Simulation summary

Formula, Space group, Case, Method, Calculated E_gap [eV], measured
titanium nickel silicide (TiNiSi), "F-43m, no. 216", -, PBE, 0.78, -
tungsten molybdenum telluride (WMoTe4), -, "ultrathin sheet, ε_biax = +0.5% in plane", HSE06@PBE, 1.60, -
InAlB2N4, "Pm, no. 6", -, PBE, 0.76, -
vanadium oxytrifluoride, "P2_1/c, no. 14", "biaxial ε∥ = +1.5%, (010) plane", HSEsol, 5.16, -
Hg2AsI, P3m1, -, PBE+D3(BJ), 0.00, -
titanium nickel aluminum antimonide (Ti2Ni2AlSb), "R3m, no. 160", "biaxial ε∥ = +1.6%, (0001) plane", LDA, 0.53, -
B2NP, "R3m, no. 160", "biaxial ε∥ = -1%, (0001) plane", B3LYP, 1.74, -
Si5P6O25, "R-3, no. 148", "biaxial ε∥ = +1.2%, (0001) plane", HSE06@PBE, 7.49, -
w-aluminum nitride, -, -, PBE0, 6.27, "band gap 6.2 eV (2H, 300 K)"
Cd2ZnS2Se, "Cm, no. 8", -, r2SCAN, 1.60, -
scandium gallium nitride (ScGaN2), "C2/m, no. 12", with the lattice vectors of ScAlN2, LDA, 1.33, -
zinc-blende CdTe, F-43m, +3% biaxial strain in the (111) plane, GW (G0W0 from PBE), 1.08, "unstrained CdTe (sphalerite, F-43m): band gap 1.5 eV (at Γ)"